clean Ru(0001), MoCl5 adsorbed on a full inhibitor layer of (dimethylamino)trimethylsilane (bound by SiMe3(NMe2) → SiC5H14N* + ½ H2; 1.9 per nm²), 1.57 nm² cell, gas at 10 Pa / transition-state theory on rev-vdW-DF2//r2SCAN+rVV10 (remark: not checked against measurements; the inhibitors move aside, over an unknown barrier; with estimated vibrations) / log10(equilibrium coverage) of the molecularly adsorbed species at 400 °C, as a fraction of sites and with reactions neglected: 0.0
tetragonal (P42/nmc) HfO2 with La on 6.25% of the cation sites, Al on 6.25% of the cation sites and compensating vacancies on 3.12% of the O sites, stress-free, one quasi-random Hf28La2Al2O62 cell / HSE06 on r2SCAN+rVV10 geometries (remark: not checked against measurements; the polar phase is strongly distorted; the tetragonal cell is distorted, and is tetragonal only on average) / top of the occupied states relative to that of the polar Pca2_1 phase, anion-aligned: -0.18 eV / anion-aligned conduction band edge, with the polar Pca21 phase's conduction band edge as zero: 0.20 eV
Ti(NH2)Cl2 on N/Ti-terminated TiN(100) / rev-vdW-DF2 / adsorbate N–H bond length: 1.02 angstrom
the Sc-rich antiphase boundary on (1 0 0) with displacement vector 1/2[1 -1 1] in CsCl-type ScAl / GGA-PBEsol (remark: not checked against measurements) / antiphase boundary (APB) energy in equilibrium with elemental Al: 1.396 J m-2
layered Sr-doped Pca2₁ ZrO2, Sr on 6.25% of cation sites filling adjacent cation planes ⊥ b in turn, with compensating vacancies on 3.12% of O sites, stress-free, Zr30Sr2O62 cell / GGA-PBEsol (remark: not checked against measurements) / VRH bulk modulus: 187 GPa / Hill-averaged shear modulus: 88 GPa
low-density non-crystalline InGaZnO4 (mass density 5.24 g/cm³), O atom (bonded to 2 In and 1 Zn; 3.25 Å from the defect) at interstitial H (charge -1; as H on metal; nearest metals In at 1.8 Å, In at 1.9 Å, Zn at 2.6 Å, Ga at 2.8 Å and In at 3.4 Å) / r²SCAN (remark: not checked against measurements; a learned potential made the glass; usually not the lowest form at this charge; includes a lasting rearrangement of the glass; without the cell's charged background, about 0.2 eV higher per unit of positive charge; with the core hole its sign may differ) / initial-state chemical shift of the O 1s binding energy from its mean in the defect-free film: -0.44 eV / ΔEB(O 1s, initial state) with respect to the same site in the defect-free cell: -0.12 eV
gas-phase AlCl⁺ production via e⁻ + AlCl(NH2) → AlCl⁺ + NH2 + 2e⁻ / PBE0-D3(BJ)//ωB97X-D3(BJ) (remark: not checked against measurements) / 0 K thermochemical threshold energy: 11.65 eV
hexagonal close-packed Mg, r2SCAN structure / LAK + Boltzmann transport with a constant relaxation time (remark: the same calculation in r2SCAN missed its lab check on Hall coefficients for a constant mean free path; a component's sign depends on the scattering that is assumed) / normal Hall coefficient at 295 K (low field along a, negative for n-type conduction): 0.141 ×10⁻¹⁰ m³/C / weak-field ordinary Hall constant at 295 K for a c-axis field (positive if hole-like): -0.596 ×10⁻¹⁰ m³/C / orientationally averaged weak-field ordinary Hall coefficient at 295 K: -0.104 ×10⁻¹⁰ m³/C
H3PO4-induced Si–O bond scission of the SiF3-OB(OH)3⁻ anion, a cluster model for borosilicate glass, in water, 3 further explicit waters, etchant at 1 mol/L, associative path / PBE0-D3(BJ)/SMD//B3LYP-D4 (remark: this method missed its lab check) / Gibbs free energy of the reactant complex relative to the separated reactants at 25 °C: -8.8 kJ/mol / ΔG‡(TS1) vs. separated reactants (Si–O formation, 25 °C): 13.1 kJ/mol / ΔG(INT1, adduct) at 25 °C relative to separated reactants: 0.2 kJ/mol / ΔG‡(TS2, H transfer) measured from the separated reactants at 25 °C: 18.3 kJ/mol / ΔG of the second intermediate vs. separated reactants (adduct, 25 °C): 8.3 kJ/mol / Gibbs free energy of TS3 (Si-O bond formation) relative to the separated reactants at 25 °C: 20.7 kJ/mol
oxygen vacancy (V_O) in the vicinity of the GeO2/Ge(001) interface, 0.6 Å into the amorphous GeO2 from interface 1, total charge 0, reaction: Ge-Ge + H2 → Ge-H + H-Ge / r2SCAN + transition-state theory with a kT/h prefactor (remark: one path at one site in one model; the bonds that change differ from those named; may include a change elsewhere in the stack; not checked against measurements) / log10 of the forward rate constant (s⁻¹) from the ZPE-corrected barrier at 125 °C: 0.3 / log10 of the forward rate constant (s⁻¹) from the ZPE-corrected barrier at 400 °C: 5.7 / log10 of the ZPE-corrected reverse rate constant in s⁻¹ at 125 °C: -8.4 / log10 of the ZPE-corrected reverse rate constant in s⁻¹ at 400 °C: 0.6
amorphous oxide of In and Ga in the atomic ratio 1:1, O atom (bonded to 2 In and 1 Ga; 3.73 Å from the defect) at an O vacancy holding one H (charge -1; as H on metal; the missing O was bonded to 3 In and 1 Ga; nearest metals Ga at 1.7 Å, In at 1.8 Å, In at 2.5 Å, Ga at 3.6 Å and Ga at 3.7 Å) / r²SCAN (remark: not checked against measurements; a learned potential made the glass; metals trap two of the electrons, and in HSE06 such forms are almost never as stable as charge +1; without the cell's charged background, about 0.2 eV higher per unit of positive charge; with the core hole its sign may differ) / initial-state chemical shift of the O 1s binding energy from its mean in the defect-free film: -0.18 eV / ΔEB(O 1s, initial state) with respect to the same site in the defect-free cell: -0.41 eV
alpha-quartz SiO2 (space group P3221), Mg on Si's site, charge -2 / r²SCAN / average Bader charge of 4 O atoms 1.9 Å from the defect center: -1.58 e / average Bader charge of 4 Si atoms 3.1 Å from the defect center: 3.20 e / average Bader charge of 3 O atoms 3.5 Å from the defect center: -1.62 e / average Bader charge of 3 O atoms 3.6 Å from the defect center: -1.62 e / Bader charge on a single O atom at 4.0 Å from the defect centre: -1.61 e
wurtzite GaN (space group P63mc), interstitial F next to interstitial F, charge -1, spin 1/2, about Cs symmetry, nucleus: Ga with 4 N at 1.96 to 1.97 Å, 1.96 Å from the atom with the most spin / DD-PBE0 on HSE06 geometries / CQ(⁶⁹Ga): 20.1 MHz / Voronoi spin population of the atom: -0.005 electrons
(2×1)-reconstructed Si(100) surface with each dimer atom capped by one F, surface Si atom (bonded to 4 Si; 2.7 Å below the surface's top heavy atom; one of 8 alike) / r2SCAN+rVV10 / Si-Si bond length (min): 2.35 angstrom / Si-Si bond length (max): 2.37 angstrom
reaction AlCpCl* → AlCl* + (Cp)* on Al-terminated Al3Ta(110) / harmonic transition-state theory on optB88-vdW//rev-vdW-DF2 (remark: the same calculation in rev-vdW-DF2 missed its lab check on barriers) / log10 kf(200 °C) in s⁻¹: 5.5 / log10 kf(300 °C) in s⁻¹: 6.8 / log10 kf(400 °C) in s⁻¹: 7.7 / log10 of the backward rate constant in site⁻¹ s⁻¹ at 300 °C and unit coverages: 10.5
monoclinic Ga2O3, N-C pair (N_O–C_O), in its lowest form at each charge / HSE (remark: not checked against measurements) / trap level Et − Ev (+/3+): 2.42 eV / dε(+3/+1)/dP, referenced to the VBM: -12 meV/GPa / pressure coefficient of the (+3/+1) transition level relative to the conduction band, as depth below the CBM: 59 meV/GPa